DFT results

Co2PdFe4 (space group I4mm) was studied in GGA-PBEsol, where its formation energy equals 0.01 eV/atom. Within PBEsol+DMFT, Zr2NbB6 (space group R-3m) is found to have a largest lasting moment of a d shell in the paramagnet of 0.000 μB, a largest instantaneous moment of a d shell of 1.675 μB and a mass enhancement of the quasiparticles of 1.030. Ni5AgIn9 (space group P31m) (+2% biaxial strain in the (0001) plane, other dimensions held) was studied in HSE, where its density of states within about 0.4 eV of the Fermi level equals 0.253 states/eV per atom and its mean in-plane stress, positive in tension equals 4.067 GPa. Within HSE06+BSE, LuF3 (lutetium fluoride) (space group P6_3/mmc) (on the lattice of NpF3) (remark: doubtful) is found to have a binding energy of the lowest direct exciton of 2.581 eV, an energy of the lowest bright exciton of 6.279 eV and a refractive index at 589 nm with excitons of 1.704. Experimentally, unstrained LuF3 (Pnma) has a refractive index of 1.525 (at 589 nm, only one index listed). Within r²SCAN, HfSn5N8 (space group R-3m) is found to have a mean electron effective mass of 0.14 m_e. Within HSE, BeMn3Te4 (space group P-4m2) (+1.5% uniaxial strain along [110]) (remark: doubtful: the k-points may have missed a band edge, or a crossing of bands) is found to have a computed band gap of 2.63 eV. Within GGA-PBEsol, YCo3 (space group R-3m) (+1.6% uniaxial strain along [0001]) is found to have a mean transverse strain of -0.522 %. Within GGA-PBEsol, YAgSe2 (space group R-3m) (remark: without LO-TO splitting) is found to have a highest zone-center phonon frequency of 177 cm-1. bromoform (CHBr3) (space group P6_3) was studied in GLLB-SC, where its computed smallest direct gap equals 5.814 eV. MnFe8Pt3Pd4 (space group P4mm) was studied in TM (remark: doubtful: it includes the strain energy of another functional's geometry), where its formation energy equals -0.07 eV/atom. Within PET-OMat-S (machine-learned potential), TiRh5Ni2 (space group I4/mmm) is found to have an elastic constant C44 of 153.0 GPa, a Poisson's ratio (Hill average) of 0.277, a longitudinal speed of sound in a polycrystal of 5.870 km/s, a transverse speed of sound in a polycrystal of 3.258 km/s and an elastic Debye temperature of 454.8 K. Ti4CoCu8Al3 (space group P4/mmm) (-1.6% biaxial strain in the (001) plane) was studied in HSE (remark: doubtful: the cells may be in different spin or electronic states, so their differences needn't come from the stated change), where its density of states within about 0.4 eV of the Fermi level equals 0.387 states/eV per atom, its spin polarisation near the Fermi level equals 6.72 % and its largest spin moment on one atom equals 2.221 μB. Sr2PdAg (space group P2_1/m) was studied in revTPSS (remark: doubtful: it includes the strain energy of another functional's geometry), where its formation energy equals -0.33 eV/atom. Within HSE, Na3Mn2BiO6 (space group C2/m) is found to have a shortest distance from Na to its first shell of neighbours of 2.258 Å and a longest distance from Na to its first shell of neighbours of 2.603 Å. cubic perovskite barium bismuthate (at 2 GPa) was studied in GGA-PBEsol, where its density of states within about 0.2 eV of the Fermi level equals 0.159 states/eV per atom. Within SOGGA11, Ba2RhZnSe6 (space group Fm-3m) (remark: doubtful) is found to have a density of states within about 0.2 eV of the Fermi level of 1.344 states/eV per atom. Within GGA-PBEsol, RhPdAs (space group P4/nmm) is found to have an elastic constant C33 of 332.3 GPa, an elastic constant C44 of 6.22 GPa, a Poisson's ratio (Hill average) of 0.422, a longitudinal speed of sound in a polycrystal of 4.626 km/s, a transverse speed of sound in a polycrystal of 1.694 km/s and an elastic Debye temperature of 231.3 K. Within GGA-PBEsol, FeCu3Ni3 (space group I4mm) is found to have a volume of 10.9 Å³/atom. FePtF6 (space group P-31c) was studied in MACE-MPA-0 (machine-learned potential) (remark: without LO-TO splitting), where its highest zone-center phonon frequency equals 549 cm-1. RbAgPtF6 (space group P312) was studied in r²SCAN, where its elastic constant C33 equals 19.52 GPa, its elastic constant C44 equals 12.18 GPa, its Poisson's ratio (Hill average) equals 0.378, its longitudinal speed of sound in a polycrystal equals 2.609 km/s, its transverse speed of sound in a polycrystal equals 1.157 km/s and its elastic Debye temperature equals 145.4 K. Within HSE, VHf2NbO8 (space group Cmm2) is found to have a largest spin moment on one atom of 1.848 μB. Ta2Ru4CoNi (space group P4/mmm) (-3% uniaxial strain along [001]) was studied in r²SCAN, where its lattice constant a equals 3.865 Å, its lattice constant c equals 7.307 Å, its density equals 13.44 g/cm³, its mean distance to the nearest neighbour equals 2.659 Å, its shortest distance from Co to its first shell of neighbours equals 2.659 Å and its longest distance from Co to its first shell of neighbours equals 2.733 Å. Within HSE, NbFe6Ge4Si2 (space group P6/mmm) (remark: doubtful: this method may have relaxed the cell to another structure than the given one) is found to have a volume of 13.8 Å³/atom. Within HSE, K2CuC2O6 (space group Fdd2) (at 9 GPa) is found to have a largest spin moment on one atom of 0.744 μB. Within optB88-vdW, Mo4AlGeC2 (space group P-6m2) (-1.2% biaxial strain in the (10-10) plane) is found to have a density of states within about 0.2 eV of the Fermi level of 0.564 states/eV per atom. Within GGA-PBEsol, Cr3Fe5 (space group Cmmm) (-2% biaxial strain in the (001) plane) (remark: doubtful) is found to have a density of states within about 0.2 eV of the Fermi level of 1.112 states/eV per atom, a spin polarisation near the Fermi level of -20.72 %, a largest spin moment on one atom of 0.814 μB, an energy relative to the unstrained cell of 9.088 meV/atom and a mean in-plane stress, positive in tension of -7.073 GPa. Within GGA-PBEsol, Ac2HfN2O2 (space group I4/mmm) is found to have a formation energy of -2.47 eV/atom. Within r²SCAN, CaIn2SiO6 (space group Cc) (at 8 GPa) (remark: doubtful) is found to have a hole mass (harmonic mean over directions) of 2.164 m_e. Within HSE, Zr2PdAuGa2 (space group P-3m1) (P-3m1 order with 38% unlike pairs) (remark: doubtful: it includes the strain energy of another functional's geometry) is found to have an energy relative to the P-3m1 order with 25% unlike pairs of -3.443 meV/atom. FrK2NbO4 (space group I-42m) (+3% shear strain between [110] and [001]) was studied in HSE, where its mean electron effective mass equals 0.51 m_e. β-Al2TiO5 (space group Cmcm) was studied in HSE, where its bulk modulus equals 204 GPa. monoclinic Ba2BiTaO6 (-0.75% uniaxial strain along [001]) was studied in GGA-PBEsol, where its median energy of the optical transitions equals 6.339 eV, its energy relative to the unstrained cell equals 0.499 meV/atom and its uniaxial stress, positive in tension equals -1.242 GPa.